DFT results

La2BiN in P4/nmm, No. 129, crystal structure from r2SCAN
functional: r2SCAN
remark: without dispersion, so weakly bound layers or chains may lie too far apart; its Fermi surface is small, so slight doping could change this greatly; it has a gap, or nearly one, in some functional, so may be no metal
G/A (ballistic) across (001): 0.0157 ×10¹⁵ S/m²
G/A (ballistic) across (100): 0.0154 ×10¹⁵ S/m²
G/A (ballistic) across (110): 0.0168 ×10¹⁵ S/m²
G/A (ballistic) across (101): 0.0176 ×10¹⁵ S/m²
G/A (ballistic) across (111): 0.0182 ×10¹⁵ S/m²

hexagonal GaN, Si_N defect, charge 0, spin 1/2, about C1 symmetry, nucleus: Ga with 3 N at 1.95 Å and 1 Si at 2.22 Å, 2.22 Å from the atom with the most spin
functional: HSE06
remark: the isotropic part lacks core polarization
⁶⁹Ga isotropic hyperfine coupling: -59.9 MHz
dipolar hyperfine coupling T(⁶⁹Ga) (A∥ = A_iso + 2T): -2.03 MHz

reduced-density amorphous InGaZnO4 (ρ = 5.53 g cm⁻³), Zn atom (bonded to 4 O at 1.91 to 2.03 Å), defect-free quenched configuration #8
functional: HSE06 on r²SCAN geometries
remark: such values missed their lab check; a learned potential made the glass
⁶⁷Zn NMR quadrupolar coupling parameter C_Q: -17.2 MHz

thermal ALD of Ru on Ru(10-15) from Ru(EtCp)2, then N2H4, doses: 10 Pa for 2 s then 100 Pa for 10 s, with 5 s purges
functional: a mean-field microkinetic model on optB88-vdW//rev-vdW-DF2 (worse than guessing on published processes)
remark: this model missed its lab check; every site acts as a step edge in the model; the precursor already loosens a ligand as it lands; the model has no sink for the precursor's carbon, so any that stays limits growth; no sign that the precursor is stable
maximum deposition temperature within the ALD window, scanned from 50 to 400 °C: 400 °C